DFT results

crystal & space group & case & functional & remark & result \\
\hline
ThSi2-type yttrium disilicide & - & point defect $\mathrm{Re_{Si}}$, site fraction 1/20 & DFT-r2SCAN & - & lattice parameter a 4.092 Å; c-axis lattice parameter 13.85 Å; mean dopant-site bond length (CN = 3) 2.305 Å; per-atom volume change ΔV/V$_0$ 0.919 % \\
Ti$_6$CBi$_2$ (101) surface & I4/mmm, #139 & film 4.8 angstroms in thickness & DFT-HSE06 & doubtful: it includes the strain energy of another functional's geometry & surface energy 1.2 J/m² \\